We ran r2SCAN+rVV10 on Y(BH4)Br2 in C2/c and found that its volume per atom is 17 A^3/atom.